CdMnTi2O6 [Pc], Al atom occupying a Cd lattice site, 1-in-4 replacement by DFT-r2SCAN (remark: not the ground state; doubtful: the moment doesn't fit the electron count, so bands are partly filled on this k-mesh) -> net spin moment of the cell 20.55 μB, largest spin moment on one atom 4.060 μB
face-centered cubic gold(111) slab, 14.1 Å thick layer by DFT-PBE (remark: doubtful: it includes the strain energy of another functional's geometry) -> surface energy 0.93 J/m² [measured: Au (Fm-3m): mean surface energy = 1.41 J/m² (at melting point, in vacuum, zero creep)]
beta-Zr2N2S, As atom occupying a S lattice site, As doping level: 12.5% by DFT-PBEsol (remark: doubtful) -> net spin moment of the cell 0.333 μB, largest spin moment on one atom 0.099 μB
La4Ti3O12 [R-3], neutral interstitial H, supercell size: 38 atoms by PBE0 -> net spin moment of the cell 1 μB, largest spin moment on one atom 0.254 μB
indium monoarsenide, (110)-oriented film, roughly 13 Å in thickness, outermost As sites occupied by N by DFT-PBE -> work function 4.46 eV
BaSrBi3Sb3 [P-4m2] by DFT-PBE -> density of states within about 0.4 eV of the Fermi level 0.585 states/eV per atom
Ta3Nb2C5 [Immm] by DFT-PBEsol -> energy of formation -0.66 eV per atom
KO3Cl, (010)-oriented film, roughly 8 Å in thickness, outermost O sites occupied by Se by HSE06@PBE -> ionization potential 6.48 eV
AlBNP [Cm], (010) surface, 4.6 Å film by DFT (LDA) -> work function 4.44 eV
H2Cd2O2BrCl(11-20) slab [P3m1], 3.7 Å thick layer by DFT-r2SCAN (remark: doubtful: it includes the strain energy of another functional's geometry) -> surface energy 0.33 J/m²
w-BN [P63mc], (11-20) surface, 5.1 Å film by SevenNet-0 (machine-learned potential) -> surface energy 2.08 J/m²
Ge5SiN8 [I-4] by DFT-r2SCAN -> lattice constant a 6.766 Å, lattice constant c 6.707 Å
GeSi5N8 [I-4], neutral Si vacancy (site 1 of 2), 28-atom cell by SCAN -> net spin moment of the cell 4 μB, largest spin moment on one atom 0.551 μB
Ni2P [P-62m], neutral P-on-Ni antisite (11-fold site), 27-atom cell by LAK -> density of states within about 0.4 eV of the Fermi level 0.471 states/eV per atom
3C-carborundum(110) slab, H-capped slab of thickness 7.7 Å by DFT-PBEsol -> electron affinity 3.18 eV
lithium zinc thiophosphate [I-4], neutral Zn on the P site, 35 atoms per supercell, pure elements as reference by MACE-MPA-0 (machine-learned potential) -> defect formation energy 2.51 eV
In2GaSb3 [P3m1], neutral In vacancy (site 2 of 2), 24 atoms per supercell, pure elements as reference by DFT-r2SCAN -> defect formation energy 2.72 eV
TaNbC2(10-10) slab [R-3m], 3.6 Å thick layer by PET-MAD-S 1.6 (machine-learned potential) -> surface energy 3.02 J/m²
InAl3AsPSb2 [Cm] by DFT-HSE06 -> computed band gap 1.48 eV
KYS2 [R-3m], As substituting for S, 25% As by SCAN (remark: doubtful: the moment doesn't fit the electron count, so bands are partly filled on this k-mesh) -> net spin moment of the cell 0.673 μB, largest spin moment on one atom 0.295 μB
InAl4Sb5(11-20) slab [R3m], 6.7 Å thick layer by PET-OMat-S (machine-learned potential) -> surface energy 0.49 J/m²
MoFe2B4(001) slab [Immm], 6.3 Å thick layer by DFT-r2SCAN -> density of states within about 0.2 eV of the Fermi level 0.329 states/eV per atom, spin polarisation near the Fermi level -28.28 %, largest spin moment on one atom 2.140 μB
NbWMo2S8 [P3m1], neutral Mo vacancy (site 2 of 2), 36 atoms per supercell, pure elements as reference by DFT (LDA) (remark: doubtful: it includes the strain energy of another functional's geometry) -> defect formation energy 7.08 eV
aurivilliusite (Hg2OI), two-dimensional crystal, 2 layers thick by PBE+D3(BJ) (remark: doubtful: the cells may differ in a second way, such as a distortion that only some of them made, so their differences needn't come from the stated change) -> computed smallest direct gap 1.862 eV
Hg3Zn2Se2Te3(11-20) slab [R3m], 8.9 Å thick layer by DFT (LDA) (remark: doubtful: it includes the strain energy of another functional's geometry) -> surface energy 0.36 J/m²
MnCo3 [Pmmm] by MEAM (force field) -> shear modulus (Hill average) 72.57 GPa, Young's modulus (Hill average) 192.8 GPa, Poisson's ratio (Hill average) 0.328, longitudinal speed of sound in a polycrystal 5.749 km/s, transverse speed of sound in a polycrystal 2.907 km/s, elastic Debye temperature 433.6 K
MgCdZnO3 [Cm], neutral Mg vacancy, +1% biaxial strain in the (11-20) plane, 24-atom supercell by DFT-PBEsol -> net spin moment of the cell 2.002 μB, largest spin moment on one atom 0.183 μB
Ga3PAsSb [P3m1] by DFT (LDA) -> energy of formation -0.23 eV per atom
Sn2S3Se [Cm], sheet, 3 layers by r2SCAN+rVV10 -> cleavage energy 0.28 J/m²
zinc telluride [P6_222], neutral Te vacancy, supercell size: 24 atoms by DFT-PBEsol -> mean outward shift of the defect site's first shell of neighbours 0.022 Å, largest shift of a host atom 1.639 Å
GeBrI [P3m1], neutral I vacancy, supercell size: 27 atoms by DFT (LDA) (remark: doubtful) -> net spin moment of the cell 0.253 μB, largest spin moment on one atom 0.014 μB
Ga2AlSb3(100) slab [Imm2], 6.6 Å thick layer by HSE06@PBE -> ionization potential 4.98 eV